At the DFT (r2SCAN) level, Ti(CO3)2 (space group P-3) shows a formation energy of -1.97 eV per atom. According to DFT (r2SCAN), Ca3Zn3Al10Te20 (space group P1, no. 1) has a formation energy of -0.75 eV per atom. At the hybrid DFT (HSE06) level, Cs8Pb7SnO12 (space group P1, no. 1) shows a formation energy of -1.19 eV per atom. At the DFT (r2SCAN) level, Cs2CuSbO4 (space group P21/m, no. 11) shows a formation energy of -1.43 eV per atom.